We ran DFT-r2SCAN on Ir6Ge (iridium germanide) [R-3, no. 148] and found that its ΔHf is 0.06 eV/atom. We ran DFT-r2SCAN on YAuF6 (yttrium gold fluoride) [Cmme, no. 67] and found that its ΔHf is -2.78 eV/atom. When LaTi3O6 (lanthanum titanium oxide) [P2_12_12_1, no. 19] is calculated with r²SCAN+U, the ΔHf is -3.34 eV/atom. When (NH4)3NaLiAl7TiF30 [P1, no. 1] is calculated with DFT-HSE06, the ΔHf is -2.75 eV/atom. We ran DFT-r2SCAN on HfTi7 intermetallic [Fm-3m, no. 225] and found that its ΔHf is 0.11 eV/atom. When Ge3Se4 [P-3] is calculated with r²SCAN+rVV10, the ΔHf is -0.26 eV/atom. When Li2AsF [Cmcm, no. 63] (spin-restricted) is calculated with r²SCAN+rVV10, the ΔHf is -1.54 eV/atom. When FePdSbO5 [Cc, no. 9] is calculated with r²SCAN+U+rVV10, the ΔHf is -1.28 eV/atom.